Calculated properties

N in P6_3/mmc was studied in rev-vdW-DF2, where its total-energy difference E − E_Immm equals 6.51 meV/atom.